We ran PBE on an aluminum substitutional on zinc (Al(Zn)) in cubic rubidium zinc fluoride (1 in 8) (remark: doubtful: it includes the strain energy of another functional's geometry) and found that its substitution energy is -2.25 eV.
When Mg substituting for In (next to 3 P and 1 Sb) in In4P2AsSb in R3m (1 in 16) is calculated with MACE-MPA-0 (machine-learned potential), the substitution energy is -0.72 eV.
When an aluminum substitutional on germanium (Al(Ge)) in scheelite-type hafnium germanate (1 in 4) is calculated with SevenNet-l3i5 (machine-learned potential), the substitution energy is -1.66 eV.
We ran MACE-MPA-0+D3(BJ) (machine-learned potential) on a magnesium substitutional on gallium (Mg(Ga)) in GaBP2 in P3m1, no. 156 (1 in 9) and found that its substitution energy is 0.34 eV.
We ran SevenNet-0+D3(BJ) (machine-learned potential) on a nitrogen substitutional on oxygen (N(O)) (site 1 of 4) in Ta2AlScO8 in Imm2, no. 44 (1 in 24) and found that its substitution energy is 5.06 eV.
When an arsenic substitutional on sulfur (As(S)) (site 2 of 5) in Sn3S5Se in P3m1, no. 156 (1 in 20) is calculated with PET-OMat-S (machine-learned potential) (remark: doubtful: it includes the strain energy of another functional's geometry), the substitution energy is 1.68 eV.
When a gold substitutional on nickel (Au(Ni)) in NiCo2Fe3 in P4/mmm, no. 123 (1 in 4) is calculated with revTPSS (remark: doubtful: it includes the strain energy of another functional's geometry), the substitution energy is 0.86 eV.
When Sn substituting for As in Y2AsBr3 in P4/mmm (1 in 4) is calculated with PBE+rVV10L (remark: doubtful: it includes the strain energy of another functional's geometry), the substitution energy is 1.09 eV.
We ran PBEsol on a bismuth substitutional on tin (Bi(Sn)) in ordered Sn0.25Si0.75 in P3m1, no. 156 (1 in 9) and found that its substitution energy is 0.95 eV.
When an iodine substitutional on sulfur (I(S)) in Hf2SSeTe2 in P3m1, no. 156 (1 in 4) is calculated with SevenNet-0 (machine-learned potential) (remark: doubtful: it includes the strain energy of another functional's geometry), the substitution energy is 0.54 eV.
We ran rev-vdW-DF2 on a gallium substitutional on magnesium (Ga(Mg)) (site 1 of 2) in SnCdMg2O4 in Pm, no. 6 (1 in 8) and found that its substitution energy is 2.59 eV.
We ran PBEsol on I substituting for Cl in H6AlO4Cl in C2/c (1 in 4) and found that its substitution energy is 1.07 eV.
We ran PET-OMat-S (machine-learned potential) on a germanium substitutional on aluminum (Ge(Al)) (next to 3 Ag and 9 Al) in Al5Ag2Co in P-3m1, no. 164 (1 in 20) and found that its substitution energy is 0.37 eV.
We ran PBE on a silver substitutional on cadmium (Ag(Cd)) in Ti2NiCdO6 in R3, no. 146 (1 in 4) and found that its substitution energy is 2.66 eV.
We ran PBE on a substitutional antimony atom (Sb(S)) in sulphur (S) in P3_121, no. 152 (1 in 27) and found that its substitution energy is 0.46 eV.
When As substituting for P in TlInP2S7 in C2 (1 in 6) is calculated with PBE, the substitution energy is 1.05 eV.